Calculated properties

[DFT (r2SCAN)] orthorhombic Sr2Zn3In5 [Ibam]: volume per atom = 25 Å^3/atom
[r2SCAN+rVV10] PtSbTe [Pmn21]: volume per atom = 25 Å^3/atom
[DFT (r2SCAN)] NdRu4Sb12 [Im-3]: volume per atom = 24 Å^3/atom
[DFT (r2SCAN)] cubic MgNi6ZnN2 [Fm-3m]: volume per atom = 11 Å^3/atom
[DFT (r2SCAN)] orthorhombic CaPd5Sb2 [Immm]: volume per atom = 20 Å^3/atom
[r2SCAN+rVV10] triclinic C14H36Cd2Cl8N6 [P-1]: volume per atom = 11 Å^3/atom
[r2SCAN+U+rVV10] monoclinic Mn2PtI8 [C2/m]: volume per atom = 38 Å^3/atom
[r2SCAN+U] tetragonal Ba2HfMoO6 [I4/mmm]: volume per atom = 14 Å^3/atom
[r2SCAN+rVV10] monoclinic Y6SnSb2Te3 [C2/m]: volume per atom = 29 Å^3/atom
[DFT (r2SCAN)] orthorhombic Zr4CuN2 [Cmcm]: volume per atom = 15 Å^3/atom
[DFT (r2SCAN)] monoclinic Sc3Zr2NbN6 [C2/m]: volume per atom = 11 Å^3/atom
[r2SCAN+rVV10] triclinic C18H32MnN2O8P2 [P-1]: volume per atom = 9 Å^3/atom